Computed values

r2SCAN+rVV10 gives F adsorbed on clean GaAs(110), coverage 11.8 nm⁻² (1.35 nm² slab cell) (remark: a rebuilt layer, which a real surface needn't reach) a back-bond scission count per cell of 18.

r2SCAN+rVV10 gives Cl adsorbed on clean ZrN(100), coverage 1.2 nm⁻² (0.84 nm² slab cell) a back-bond scission count per cell of 0.